{"formula": "methylated amorphous SiO2 (a model of SiOCH), with 2.8 Si-CH3 and 1.4 OH per nm²", "case": "(dimethylamino)dimethyl(octyl)silane adsorbed, 2.90 nm² cell", "xc": "r2SCAN+rVV10", "remark": "one patch of a glass that a learned potential made; the slab may have a lower form", "shortest adsorbate–surface N–H distance (N of the adsorbate, H of the surface) [Å]": 1.63, "net Bader charge of the adsorbed molecule [e]": 0.10}
{"formula": "a-Si3N4 with 4.3 NH2/nm² and 4.3 NH/nm²", "case": "(ethylcyclopentadienyl)(pyrrolyl)ruthenium adsorbed on a full inhibitor layer of acetic acid (bound by AcOH + NH2* → C2H3O2* + NH3; 4.3 per nm²), less one molecule per cell,, 1.16 nm² surface unit cell", "xc": "r2SCAN+rVV10", "remark": "one patch of a glass that a learned potential made; the slab has a lower form", "shortest adsorbate–surface N–H distance (N of the adsorbate, H of the surface) [Å]": 2.35, "precursor Ru height relative to the top of the undisturbed layer (highest heavy atom) [Å]": 1.1, "net Bader charge of the adsorbed molecule [e]": 0.03}